Simulation summary

compound & symmetry & case & functional & remark & result \\
\hline
triclinic YGa3Al8P12 & #1 & - & B3LYP & - & calculated band gap with spin-orbit coupling 2.95 eV; density 2.80 g/cm³; energy above competing phases 80 meV/atom \\
In4SnSe4 & Pa-3 & interstitial K & a hydrogen-like model (on r²SCAN's band mass) & a hydrogen-like estimate & defect's donor level, below the conduction-band bottom 0.01 eV \\
(001)-oriented tetragonal Mg2HgCdSe4 surface & #121 & - & band alignment in G0W0 (on r²SCAN's bands) & - & ionisation energy by G0W0 6.97 eV; electron affinity by G0W0 at the most stable face 4.59 eV \\
Hf2NbPb & P4/mmm & - & r²SCAN & - & shear modulus 54 GPa; Young's modulus 141 GPa \\
Cr3Si-type Mo3Sn & - & - & r²SCAN+rVV10 & - & shear modulus 115 GPa; Young's modulus 297 GPa \\
tetragonal LuPt3B & #99 & no spin & r²SCAN & - & density 16.53 g/cm³; cohesive energy 6.49 eV/atom; states at Fermi level 0.163 per eV per atom \\
tetragonal FeCo2 & #123 & - & r²SCAN, from the Fermi surface & - & mean plasma frequency 6.90 eV \\
monoclinic Bi2O2(SO4) & #15 & - & G0W0 from r²SCAN & - & calculated band gap by G0W0 4.57 eV \\
orthorhombic YCoAl2 & #63 & compare: mixture & LDA & - & volume in LDA 16.67 Å³ per atom; formation energy in LDA -0.585 eV per atom \\
(0001)-oriented Ti2InN MAX phase surface & - & - & GGA-PBEsol & - & surface energy 1.96 J/m2 \\
monoclinic AsIO5 & #9 & Zr-for-As substitution & the study of a defect (r²SCAN, against HSE06's band edges, with one trapped carrier's self-interaction removed) & - & defect's formation energy in mid-gap, under the growth that favours it 1.01 eV \\
monoclinic Ga6S7 & #11 & - & r²SCAN+rVV10 & - & volume 18.8 Å³/atom \\
orthorhombic Ba6Ir & #62 & - & r²SCAN & the magnetic order is undecided & largest atomic moment 0.05 μB; magnetisation 0.02 T; size of the spin polarisation at Fermi level 7 % \\
(001)-oriented tetragonal Ti5Zn2Al surface & #139 & - & r²SCAN & - & surface energy 1.81 J/m2 \\
rhombohedral SrCeN2 & #166 & - & r²SCAN & - & electrons' distance to the next band at their edge 0.42 eV; holes' least distance to the next band, among the states near their edge 0.00 eV; hole mass in the lightest direction 1.04 mₑ; hole mass in the heaviest direction 1.35 mₑ; distance from the holes' edge to the other spin's 0.00 eV; holes' distance to the next band at their edge 0.04 eV \\
hexagonal K6CdO4 & #186 & - & DD-RSH-CAM with spin-orbit coupling & - & calculated excess of the least direct gap over the band gap by DD-RSH-CAM 0.02 eV \\
(311)-oriented monoclinic Zr5O2N surface & #15 & - & RPBE & - & adsorption energy of H by RPBE -1.07 eV \\
cubic Fe2CoSn & #216 & O at an interstitial site & r²SCAN & - & volume that one added O atom takes up 12.7 Å³; change of the cell's net moment with one O atom added 1.91 μB \\
orthorhombic HgCd2Te2Se & #36 & neutral vacancy on the Cd sublattice, Cd-rich & r²SCAN+rVV10 & - & formation energy 2.55 eV \\
tetragonal Hg2Cd2ZnTe5 & #119 & Fe at an interstitial site & r²SCAN+rVV10 & - & change of the cell's net moment with one Fe atom added 3.88 μB \\
NaAlTe2 & I-42d & - & r²SCAN+rVV10 & - & calculated band gap 2.83 eV \\
rhombohedral Li2Ga7 & #160 & - & r²SCAN & - & density 4.91 g/cm³; energy above competing phases -27 meV/atom; cohesive energy 2.79 eV/atom \\
(101)-oriented monoclinic TiMo3As4 surface & #6 & - & r²SCAN+rVV10 & - & surface energy 1.53 J/m2 \\
(11-20)-oriented hexagonal InAl2N3 surface & #186 & - & r²SCAN & - & surface energy 1.66 J/m2 \\